Q: What does DFT-PBE give for AgPd₂Sc in Fm3̄m, cubic?
A: The density ρ is 8.89 g/cm³, the signed distance to the hull of all other phases (positive above) is 38 meV per atom, the atomization energy per atom is 4.13 eV atom⁻¹ and the density of states at the Fermi level is 0.59 per eV per atom.

Q: What does DFT-r2SCAN give for ScKF₄ in Amm2, orthorhombic?
A: The density ρ is 2.56 g/cm³.

As measured, CrF4 (amorphous) has a density of 2.89 g/cm³.
Task: estimate the r2SCAN+rVV10 result for CrF₄ in C2/c, monoclinic.
Answer: density ρ 3.48 g/cm³ and atomization energy per atom 4.16 eV atom⁻¹

Q: What does r2SCAN+U give for MnNaCs₂F₆ in I4/mmm, tetragonal?
A: The density ρ is 4.57 g/cm³ and the signed distance to the hull of all other phases (positive above) is -5 meV per atom.

Task: estimate the DFT-r2SCAN result for Fe₂Se₃ in C2/m, monoclinic.
Answer: density ρ 4.43 g/cm³ and atomization energy per atom 3.74 eV atom⁻¹

Task: estimate the r2SCAN+rVV10 result for ZrBrCl₂ in Pmmn, orthorhombic.
Answer: density ρ 3.59 g/cm³, signed distance to the hull of all other phases (positive above) 4 meV per atom and atomization energy per atom 4.46 eV atom⁻¹

Task: estimate the r2SCAN+rVV10 result for RbBr₂Cl in P4mm, tetragonal.
Answer: density ρ 3.06 g/cm³, signed distance to the hull of all other phases (positive above) 58 meV per atom and atomization energy per atom 2.39 eV atom⁻¹

Task: estimate the DFT-r2SCAN result for Ir₃Fe₂V in C2/m, monoclinic.
Answer: density ρ 15.29 g/cm³, signed distance to the hull of all other phases (positive above) 73 meV per atom, atomization energy per atom 6.21 eV atom⁻¹ and density of states at the Fermi level 0.68 per eV per atom

Q: What does DFT-r2SCAN give for MnLi₅O₄ in Aea2, orthorhombic?
A: The density ρ is 2.66 g/cm³, the signed distance to the hull of all other phases (positive above) is 55 meV per atom and the atomization energy per atom is 4.26 eV atom⁻¹.

In the lab, SiO2 (P41212) shows a density of 2.26 g/cm³ (cristobalite, X-ray density, phase in fly ash sintered at 1200 C, X-ray diffraction) and a cohesive energy of 6.377 eV per atom (α-cristobalite, 0 K).
Task: estimate the DFT-r2SCAN result for cristobalite SiO₂ in P4₁2₁2, tetragonal.
Answer: density ρ 2.32 g/cm³, signed distance to the hull of all other phases (positive above) 7 meV per atom and atomization energy per atom 6.46 eV atom⁻¹

Q: What does DFT-r2SCAN give for NiReSi in P6̄2m, hexagonal?
A: The density ρ is 12.48 g/cm³, the signed distance to the hull of all other phases (positive above) is 37 meV per atom, the atomization energy per atom is 5.97 eV atom⁻¹ and the density of states at the Fermi level is 0.77 per eV per atom.

Task: estimate the DFT-r2SCAN result for Sr₄NaN₂I₃ in P6̄m2, hexagonal.
Answer: density ρ 4.63 g/cm³ and atomization energy per atom 3.47 eV atom⁻¹

Task: estimate the DFT-r2SCAN result for Tc₂SnO₆ in C2/m, monoclinic.
Answer: density ρ 6.88 g/cm³, signed distance to the hull of all other phases (positive above) 41 meV per atom and atomization energy per atom 5.34 eV atom⁻¹

Task: estimate the DFT-r2SCAN result for FeNiLi₃O₅ in C2, monoclinic.
Answer: density ρ 4.29 g/cm³, signed distance to the hull of all other phases (positive above) 34 meV per atom and atomization energy per atom 4.56 eV atom⁻¹

Task: estimate the DFT-PBE result for YAgS₂ in I4₁md, tetragonal.
Answer: density ρ 4.86 g/cm³, signed distance to the hull of all other phases (positive above) 29 meV per atom and atomization energy per atom 4.54 eV atom⁻¹

Task: estimate the DFT-r2SCAN result for Zn₂CaSrSi₂ in P3̄m1, trigonal (spin-paired calculation).
Answer: density ρ 3.89 g/cm³, atomization energy per atom 3.22 eV atom⁻¹ and density of states at the Fermi level 0.162 per eV per atom

Q: What does r2SCAN+rVV10 give for PtHgSe₃ in P3̄1c, trigonal?
A: The density ρ is 9.10 g/cm³, the signed distance to the hull of all other phases (positive above) is 58 meV per atom and the atomization energy per atom is 3.30 eV atom⁻¹.

Q: What does DFT-PBEsol give for CuY₂O₄ in Cmce, orthorhombic?
A: The density ρ is 5.91 g/cm³ and the density of states at the Fermi level is 0.13 per eV per atom.

Task: estimate the DFT-r2SCAN result for LaPdSb in P63/mmc.
Answer: density ρ 7.95 g/cm³, signed distance to the hull of all other phases (positive above) -103 meV per atom, atomization energy per atom 4.79 eV atom⁻¹ and density of states at the Fermi level 0.18 per eV per atom

Q: What does DFT-r2SCAN give for RuMg₂Tb₂ in I4/mmm, tetragonal?
A: The density ρ is 6.51 g/cm³, the signed distance to the hull of all other phases (positive above) is -6 meV per atom and the density of states at the Fermi level is 0.52 per eV per atom.

Task: estimate the r2SCAN+rVV10 result for AgCaI₃ in P3̄m1, trigonal.
Answer: density ρ 4.76 g/cm³, signed distance to the hull of all other phases (positive above) 1 meV per atom and atomization energy per atom 3.16 eV atom⁻¹

Q: What does DFT-r2SCAN give for Mg₄Sb₂O₉ in P3̄c1, trigonal?
A: The density ρ is 4.98 g/cm³, the signed distance to the hull of all other phases (positive above) is -13 meV per atom and the atomization energy per atom is 4.87 eV atom⁻¹.

Task: estimate the r2SCAN+rVV10 result for Ba₂AsF in R3̄m, rhombohedral.
Answer: density ρ 5.26 g/cm³, signed distance to the hull of all other phases (positive above) 134 meV per atom and atomization energy per atom 4.39 eV atom⁻¹

As measured, Al3Na4Si3O12Cl (P-43n) has a density of 2.3 g/cm³ (sodalite).
Q: What does DFT-r2SCAN give for Al₃Na₄Si₃O₁₂Cl in P4̄3n, cubic?
A: The density ρ is 2.31 g/cm³, the signed distance to the hull of all other phases (positive above) is -20 meV per atom and the atomization energy per atom is 5.72 eV atom⁻¹.